DFT results

[HSE12] (11-20)-oriented In₄P₃As surface (R3m, no. 160), 4.2 Å film (remark: doubtful: it includes the strain energy of another functional's geometry): surface energy γ = 0.53 J/m²